Simulation summary

Ta3W2Ru (P4/mmm), (110) surface, 4.5 Å film | DFT (r2SCAN) | WF 4.54 eV
Fe₂Sc₃Mg (P4/mmm, No. 123), (101) facet, 11.9 Å film | HSE12s (remark: doubtful) | WF 3.35 eV
Ir₅Mn, (010)-oriented slab, about 11 Å thick, with Pt for the outermost Ir | vdW-DF-cx | WF 5.24 eV
Al₃PdCa₃Ge₂ (P6̄2m, No. 189), (101̄0) facet, 6.0 Å film | DFT (PBEsol) | WF 3.36 eV